First-principles data

HISS predicts that near-interface V_O in a HfO2/SiO2/Si(110) heterostructure (0.3 Å into the amorphous SiO2 from interface 1, the upper (110) face of Si against SiO2, total charge 0, reaction: Si-Si + H2 → Si-H + H-Si) (remark: one path at one site in one model; not checked against measurements) has an EIS relative to neutral site + H2(g) of 0.06 eV, an energy of the transition state with respect to the neutral site plus free H2 of 1.21 eV and a FS energy referenced to the separated reactants, neutral site and gas-phase H2 of -1.39 eV.
r²SCAN+rVV10//rev-vdW-DF2 gives the elementary step SiH3I* + * → SiH2I* + H* on tetragonal WSi2(112) with Si termination (remark: the same calculation in rev-vdW-DF2 missed its lab check; DFT didn't follow the whole path) a reaction barrier measured from the adsorbed reactant of 0.33 eV and a transition-state energy relative to the gas-phase reactant of -0.19 eV.
optB88-vdW//r²SCAN+rVV10 predicts that the reaction imidazole → N2C3H3* + H* (by N-H scission, opening one of the surface's Si-O bonds) on amorphous SiO2 with 4.1 OH per nm² (1.45 nm² cell) (remark: not checked against measurements; one patch of a glass that a learned potential made; the slab has a lower form) has an E(adsorbed products) − E(separated reactants) of -0.21 eV.
ωB97X-D3(BJ) predicts that gaseous TaF5(OMe2)⁺ (doublet, in loosely held pieces, cation of: (dimethyl ether)pentafluorotantalum) has a Hirshfeld partial charge on tantalum of 1.07 e, a minimum Hirshfeld atomic charge q(F) of -0.26 e, a highest net charge on an individual fluorine atom from Hirshfeld population analysis of -0.17 e, a Hirshfeld spin on Ta of 0.00 and a Hirshfeld spin on each F of 0.00.
r²SCAN+rVV10 gives S substituting for Ni at the coincidence interface of NiAl(110) with two sheets of graphene (one solute atom per 1.04 nm², matched at 9:20 surface cells, rotated by 30°, graphene strained by 0.8% and -1.2%) (remark: not checked against measurements; an idealized interface, with no sites tried inside the graphene; the solute relaxes over 1 Å off that site) a ΔE_seg for the lowest-energy segregation site, bulk NiAl substitutional reference (negative = attractive) of -3.09 eV.
HSE06 hybrid DFT gives hexagonal ZrBe2 in P6/mmm, No. 191 (at the r2SCAN equilibrium geometry) (remark: the lattice has imaginary phonons at 295 K in one or more functionals) a resistivity–mean free path product for transport along a, constant-λ approximation of 12.0 ×10⁻¹⁶ Ω m², a product of bulk resistivity and electron mean free path for current along c, with constant mean free path of 7.13 ×10⁻¹⁶ Ω m² and a product of bulk resistivity and electron mean free path ρ0λ (constant λ, conductivity averaged over directions) of 9.77 ×10⁻¹⁶ Ω m².
r²SCAN+rVV10 on rescaled rev-vdW-DF2 geometries gives substitutional Ga on one Si site 0.4 Å below the Si-terminated TaSi2(10-12) surface (remark: the same calculation in rev-vdW-DF2 missed its lab check on pure metals) an E_form(Ga_Si) with respect to GaH3(g) − 3/2 H2(g) and solid Si of -1.39 eV and an E_seg (vs. equivalent site 4.2 Å deep, negative when this site is preferred) of -0.32 eV.
r²SCAN+rVV10//rev-vdW-DF2 predicts that SiF4* → SiF3* + F* on Mo(110) precovered with 14.3 Si/nm² (slab area 1.12 × 10⁻¹⁴ cm² per cell) (remark: the same calculation in rev-vdW-DF2 missed its lab check on clean surfaces' barriers; the clean surface's value is doubtful; it binds differently on the clean surface) has a transition-state destabilisation relative to the clean surface, both energies referenced to the gas (positive = less stable) of 0.97 eV.
RPBE//rev-vdW-DF2 gives the dissociation of adsorbed CH3CH(CH3)OH into adsorbed CH3CH(CH3)O and H on Cu(111) a transition-state energy relative to the gas-phase reactant of 1.51 eV.
r²SCAN+rVV10 predicts that the zinc-blende phase of Al0.67Sc0.33N in which magnesium substitution for 12.5% of the cations is compensated by vacancies on 4.17% of the nitrogen sublattice (stress-free, Al26Sc16Mg6N46 SQS supercell, one configuration) has an effective coordination of N atoms of 3.7 and an average bond length of N of 1.957 Å.
r2SCAN meta-GGA predicts that Ru on C's site in 4H-SiC in P63mc (4H polytype, quasi-cubic (k) C site, neutral) has an on-site IFC of Ru (softest axis) of 27.5 eV/Å², an on-site force constant of Ru along the intermediate principal axis of 27.5 eV/Å² and a maximum principal value of the onsite force-constant tensor Φii of the ruthenium atom of 28.4 eV/Å².
r2SCAN meta-GGA gives a Si vacancy near the interface of SiO2 on Si(001) under 1.5% biaxial tension (site with 4 bonded Si neighbours, 7.6 Å into Si from interface 1) (remark: one site in one model; the same calculation in HSE06 missed its lab check) a (0/-1) charge transition level above the Si VBM of 0.30 eV.
PBE0-D3(BJ)//ωB97X-D3(BJ) gives ion-pair production in the gas phase (e + AlCl(OSiH3) → Al(OSiH3)⁺ + Cl⁻ + e) (remark: not checked against measurements) a thermochemical threshold Eth(0 K) of 8.37 eV.
r²SCAN+rVV10 gives a single adatom of Co on the Ta(110) substrate capped with one pseudomorphic Nb layer (remark: functionals disagree on its spin; the added element's arrangement is assumed) a shortest interatomic distance to Nb at the top of the lowest hopping barrier of 2.43 Å, an adatom height at the transition state of the easiest hop, relative to the clean surface's outermost atom of 1.88 Å, a q_Bader(TS), lowest-barrier hop of -0.46 e and a Hirshfeld spin moment (absolute value) of the diffusing adatom at the top of the lowest hopping barrier of 1.88 μB.
r2SCAN meta-GGA gives an In atom (neighbours O at 2.08, 2.15, 2.17, 2.35 and 2.46 Å; nearest metal Ga at 2.96 Å; 2.09 Å from the defect) with the most spin in its sphere at an O vacancy (charge +1; the missing O was bonded to 2 In, 1 Ga and 1 Zn; nearest metals Ga at 2.1 Å, In at 2.1 Å, Zn at 2.6 Å, In at 2.6 Å and Zn at 3.5 Å) in underdense amorphous InGaZnO4 of density 4.75 g/cm³ (remark: not checked against measurements; a learned potential made the glass; this method's Ga and In couplings were 30 to 70% too small in two measured radicals; the isotropic part lacks core polarization; this form is never the stable one in HSE06) an a_iso(¹¹⁵In) of 2007 MHz, a smallest-magnitude principal value of the ¹¹⁵In hyperfine tensor of 1964 MHz, a ¹¹⁵In HFCC (intermediate-magnitude principal component) of 1968 MHz and a principal value of A(¹¹⁵In) with the largest magnitude of 2091 MHz.
HSE06 ΔSCF on r²SCAN geometries predicts that an In atom (neighbours O at 2.14, 2.14, 2.18, 2.34, 2.59 and 2.60 Å; H at 1.90 Å; nearest metal In at 3.09 Å; 1.9 Å from the defect) at an O vacancy holding one H (charge +1; as H on metal; the missing O was bonded to 4 In; nearest metals In at 2.1 Å, In at 2.2 Å, In at 2.3 Å, Ga at 3.3 Å and In at 3.6 Å) in In-Ga-O in the amorphous phase (In:Ga at. ratio 1:2) (remark: not checked against measurements; a learned potential made the glass; without the cell's charged background, about 0.2 eV higher per unit of positive charge) has a core-electron binding energy shift ΔCEBE of In 3d from the In mean in the defect-free film of 0.64 eV.
transition-state theory on HSE06-D3(BJ)//r²SCAN+rVV10 predicts that the reaction O-H* + MoCl5 → O-MoCl4* + HCl at a full inhibitor layer of aniline (bound by aniline + OH* → C6H6N* + H2O; 4.2 per nm²) on Cu2O(100) model of the Cu native oxide, with 5.6 bridging OH sites per nm² (cell footprint 1.43 nm², gas pressure set to 10 Pa) (remark: not checked against measurements; its electronic state is in doubt; the adsorbed precursor is ionized, so this holds only at about one per cell; with estimated vibrations) has a lg(r_net / s⁻¹) per site, competing pathways excluded, T = 250 °C of -14.5, a lg(r_net / s⁻¹) per site, competing pathways excluded, T = 400 °C of -11.3 and a lg(r_net / s⁻¹) per site, competing pathways excluded, T = 550 °C of -9.2.
r²SCAN + SOC predicts that cubic LiPdIn2 in Fm-3m, No. 225 (at the r2SCAN equilibrium geometry) has a ballistic conductance per unit area across the (001) plane of 0.594 ×10¹⁵ S/m², a ballistic conductance per unit area across the (110) plane of 0.604 ×10¹⁵ S/m² and a ballistic conductance per unit area across the (111) plane of 0.631 ×10¹⁵ S/m².
r2SCAN meta-GGA gives an O atom (bonded to 2 Ga and 1 Zn; 2.84 Å from the defect) at an O vacancy holding one H (charge +1; as H on metal; the missing O was bonded to 2 Ga and 1 Zn; nearest metals Ga at 1.8 Å, Ga at 2.1 Å, Ga at 3.2 Å, Zn at 3.4 Å and Zn at 3.4 Å) in In-Ga-Zn oxide (amorphous, 1:1:2 metal atomic ratio) (remark: such values missed their lab check; a learned potential made the glass; includes a lasting rearrangement of the glass) a ¹⁷O NMR quadrupolar coupling parameter C_Q of -5.67 MHz and a quadrupolar asymmetry of 0.81.
HSE06 hybrid DFT predicts that a Fe_Al center in α-Al2O3 in R-3c, No. 167 (charge 0, spin 5/2, about C3 symmetry, nucleus: O with 3 Al at 1.84 to 1.97 Å and 1 Fe at 1.92 Å, 1.92 Å from the atom with the most spin, mean of 3 alike) has a p-orbital spin population in the atom's PAW sphere of 0.102 electrons.
ωB97M-V/SMD//B3LYP-D4 predicts that Si-O bond breaking (Ga silicate cluster: Si(OH)3-OGa(OH)2(H2O), etchant: HF, solvent: water) (3 added explicit waters, c(etchant) = 1 mol/L, along the associative path) (remark: this method missed its lab check; includes the metal's uptake of water; the metal may hold too few waters; forms with a further bridge, which can be much lower, were left out) has a Gibbs energy change ΔG for forming the prereaction complex from the separated reactants at 25 °C of -7.8 kJ/mol, a Gibbs free energy of the first transition state (Si-F bond formation) relative to the separated reactants at 25 °C of 26.2 kJ/mol, a free energy of intermediate 1 (adduct) at 25 °C with respect to the separated reactants of 22.3 kJ/mol, a Gibbs free energy of TS2 (2 H transfers) relative to the separated reactants at 25 °C of 41.8 kJ/mol, a ΔG of the second intermediate vs. separated reactants (adduct, 25 °C) of -0.7 kJ/mol and a Gibbs free energy of TS3 (Si-O bond cleavage) relative to the separated reactants at 25 °C of 16.6 kJ/mol.
HISS predicts that oxygen vacancy near the a-HfO2/a-InGaZn4O7 interface (site in the amorphous HfO2 film, 4.3 Å off interface 2, CN = 4 (Hf), electron chemical potential at the a-InGaZn4O7 VBM, with respect to O2 molecules) (remark: one site in one model; not converged with the cell's size; a lower structure may be missing; not checked against measurements) has an E_f (q = +2) of -2.99 eV.
ωB97M-V//ωB97X-D3(BJ) gives the gas-phase dissociation AlH2(NMe3)⁻ → AlH(NMe3)⁻ (as loosely held pieces) + H (remark: not checked against measurements) a 0 K dissociation energy of 3.23 eV.
B3LYP-D4/C-PCM predicts that the aqueous cleavage of the Si-O bond of SiH-O at a corner of the cage Si4O6, whose other corners bear H (a cluster model of hydrogen silsesquioxane) by F⁻ (3 added explicit waters, c(etchant) = 1 mol/L, along the associative path) (remark: this method missed its lab check; rough, as its top isn't a saddle) has a rise in G at 25 °C evaluated between the same two points as the ωB97M-V barrier of 32.8 kJ/mol.